Simulation summary

According to LDA, HfSnO4 (No. 65) (biaxial ε_∥ = -0.8%, (100) plane) (remark: doubtful) has a reciprocal of the direction-averaged inverse hole effective mass of 1.604 m₀.
At the r2SCAN level, TiSiC2 (P3m1) (+1% biaxial strain in the (0001) plane) shows a reciprocal of the direction-averaged inverse hole effective mass of 0.662 m₀, an energy difference ΔE with respect to the unstrained lattice of 2.519 meV/atom and an average in-plane stress (σ_xx + σ_yy)/2 (tensile > 0) of 3.903 GPa.
According to PBE, In2GaAl4P7 (No. 44) (biaxial ε_∥ = +1%, (001) plane) has a reciprocal of the direction-averaged inverse hole effective mass of 0.383 m₀, an energy difference ΔE with respect to the unstrained lattice of 1.524 meV/atom and an average in-plane stress (σ_xx + σ_yy)/2 (tensile > 0) of 1.109 GPa.
According to r2SCAN, an atomically thin sheet of In3GaSe3S (strained -1.2% along both in-plane axes) has a reciprocal of the direction-averaged inverse hole effective mass of 0.309 m₀.
At the r2SCAN level, an atomically thin sheet of GeP (strained -0.5% along both in-plane axes) shows a reciprocal of the direction-averaged inverse hole effective mass of 1.638 m₀, an energy difference ΔE with respect to the unstrained lattice of 0.671 meV/atom and a mean in-plane stress (σ_xx + σ_yy)/2 (negative in compression) of -0.557 N/m.
According to GLLB-SC, BaSrHf2O6 (No. 25) (at p = 3 GPa) (remark: doubtful) has a reciprocal of the direction-averaged inverse hole effective mass of 1.674 m₀.
At the LAK level, wurtzite AlP (No. 186) shows a reciprocal of the direction-averaged inverse hole effective mass of 0.477 m₀.
According to LDA, BaPbSn2O6 (No. 123) (remark: doubtful) has a reciprocal of the direction-averaged inverse hole effective mass of 1.432 m₀.
According to LDA, MgGe2ZrO5 (P3m1) (+1.5% biaxial strain in the (0001) plane, other dimensions held) has a reciprocal of the direction-averaged inverse hole effective mass of 3.806 m₀.
According to PBEsol, CaH12O6Br2 (P321) (remark: doubtful) has a reciprocal of the direction-averaged inverse hole effective mass of 1.310 m₀.
At the PBEsol level, MgBeZn2S4 (No. 160) (uniaxial [1-100] strain of +1.2%) shows a reciprocal of the direction-averaged inverse hole effective mass of 0.515 m₀.
According to PBEsol, ordered Ge0.25Si0.75C (No. 156) (uniaxial [0001] strain of -1.5%) has a reciprocal of the direction-averaged inverse hole effective mass of 0.547 m₀, an energy difference ΔE with respect to the unstrained lattice of 3.966 meV/atom and a longitudinal stress in uniaxial tension (+) or compression (−) of -7.765 GPa.
At the LDA level, HgZn3S2Se2 (No. 156) shows a reciprocal of the direction-averaged inverse hole effective mass of 0.225 m₀, a Hill shear modulus of 27.11 GPa, a Hill-averaged Young's modulus of 72.31 GPa, a c11 of 107.4 GPa and a c12 of 55.82 GPa.
According to WC, KNaGeAs2 (No. 46) (remark: doubtful) has a reciprocal of the direction-averaged inverse hole effective mass of 1.211 m₀.
At the LDA level, In2Ga6Te3Se5 (P3m1) (at 0.5 GPa) (remark: doubtful: the gap is so narrow that the bands may be inverted) shows a reciprocal of the direction-averaged inverse hole effective mass of 0.108 m₀.
According to PW91, an atomically thin sheet of SnBiSbTe4 (strained -3% along both in-plane axes) has a reciprocal of the direction-averaged inverse hole effective mass of 0.167 m₀.
According to PBEsol, Al3Ga2P3As2 (No. 160) has a reciprocal of the direction-averaged inverse hole effective mass of 0.230 m₀.
At the AM05 level, Na3Ag2Cl5 (No. 12) (remark: doubtful) shows a reciprocal of the direction-averaged inverse hole effective mass of 2.071 m₀.
At the LAK level, ScSi2NbO8 (I-4m2) (-3.6% biaxial strain in the (110) plane) shows a reciprocal of the direction-averaged inverse hole effective mass of 2.541 m₀, an energy difference ΔE with respect to the unstrained lattice of 32.93 meV/atom and an average in-plane stress (σ_xx + σ_yy)/2 (tensile > 0) of -13.91 GPa.
At the vdW-DF-C09 level, HfSi5N8 (No. 6) shows a reciprocal of the direction-averaged inverse hole effective mass of 1.125 m₀.
According to r2SCAN+D4, In3Al2P5 (I-4m2) (+1% biaxial strain in the (001) plane) has a reciprocal of the direction-averaged inverse hole effective mass of 0.283 m₀.
According to PBE+D3(BJ), β-tridymite SiO2 (biaxial ε_∥ = -2%, (11-20) plane) (remark: doubtful) has a reciprocal of the direction-averaged inverse hole effective mass of 1.461 m₀.
At the r2SCAN level, Ga3Al3P5As (No. 25) shows a reciprocal of the direction-averaged inverse hole effective mass of 0.293 m₀.
According to LDA, Be2Zn3SeTe4 (No. 44) has a reciprocal of the direction-averaged inverse hole effective mass of 0.252 m₀.
Measurements on unstrained ZnO (wurtzite, P63mc) find a hole mass of 0.59 m_e. At the PBEsol level, B1 ZnO (biaxial ε_∥ = -1.6%, (001) plane) (remark: doubtful) shows a reciprocal of the direction-averaged inverse hole effective mass of 0.739 m₀.
As measured, unstrained TiO2 (anatase, I41/amd) has a hole mass of 0.8 m_e (298 K). At the GFN1-xTB (tight binding) level, brookite (TiO2) (uniaxial [001] strain of -1%) shows a reciprocal of the direction-averaged inverse hole effective mass of 4.515 m₀, an energy difference ΔE with respect to the unstrained lattice of 0.619 meV/atom and a longitudinal stress in uniaxial tension (+) or compression (−) of -1.985 GPa.
At the r2SCAN level, In5Al3N8 (C2/m) (+1% biaxial strain in the (010) plane, other dimensions held) shows a reciprocal of the direction-averaged inverse hole effective mass of 0.699 m₀, an energy difference ΔE with respect to the unstrained lattice of 3.249 meV/atom and an average in-plane stress (σ_xx + σ_yy)/2 (tensile > 0) of 4.998 GPa.
At the LDA level, ordered TlCl0.5I0.5 (No. 38) shows a reciprocal of the direction-averaged inverse hole effective mass of 0.315 m₀.
At the PBEsol level, MgScGaO4 (R3m) shows a reciprocal of the direction-averaged inverse hole effective mass of 1.458 m₀.
According to vdW-DF-cx, KLaHf2O6 (No. 38) has a reciprocal of the direction-averaged inverse hole effective mass of 1.317 m₀.
According to PBE, monoclinic Li2ZrO3 (No. 15) (biaxial ε_∥ = -3%, (001) plane) (remark: doubtful) has a reciprocal of the direction-averaged inverse hole effective mass of 1.283 m₀.
At the PBEsol level, Pb2BiTaO6 (Amm2) shows a reciprocal of the direction-averaged inverse hole effective mass of 0.594 m₀.